Simulation summary

- Mo₂RuCu (P4mm): MACE-MPA-0 (machine-learned potential) cell volume per atom 14.3 Å³ per atom
- MoRu₆Co₃ (P3m1): DFT-PBEsol formation enthalpy 0.10 eV atom⁻¹
- Hf3IrAu2Al3 (P-62m): DFT-r2SCAN near-Fermi-level density of states (DOS, window half-width ≈ 0.2 eV) 0.442 states/eV per atom
- Co₃Ga₂Ge (Cmmm), Si-for-Ge substitution, 1 in 4: DFT-HSE06 near-Fermi-level density of states (DOS, window half-width ≈ 0.4 eV) 0.267 states/eV per atom, DOS spin polarization near EF -11.18 %, total spin moment ms of the cell 10.03 μB, largest local magnetic moment (spin contribution) 1.046 μB
- CaY2O4 (Cmcm): DFT-PBEsol bulk modulus B0 129 GPa
- Ca₆SeTe₅ (C2/m): DFT-r2SCAN cell length a 7.729 angstrom, b-axis length 13.38 angstrom, unit-cell parameter c 7.724 angstrom
- TaNb2C3 (C2/m), Si substituting for C (site 1 of 2), 1 in 18: DFT-r2SCAN substitutional energy 3.51 eV
- NiIn₃ (100) (P4₂/mnm), 6.8 Å film: HSEsol (remark: doubtful: it includes the strain energy of another functional's geometry) γ_surf 0.99 J/m2
- NiAu₄Ag (110) (P4/mmm), 8.1 Å film: DFT (LDA) near-Fermi-level density of states (DOS, window half-width ≈ 0.2 eV) 0.784 states/eV per atom
- RuTlF₆ (R3̄): r²SCAN+rVV10 largest local magnetic moment (spin contribution) 1.817 μB
- Ba₂LaRhO₆ (110) (Fm3̄m), 6.0 Å film: DFT-r2SCAN electron affinity (EA) 3.15 eV
- ordered AlP₀.₆As₀.₄, (010) film, about 8 Å thick ({110} on the underlying cubic axes), with Sb for the outermost As: HISS valence band maximum below the vacuum level 6.16 eV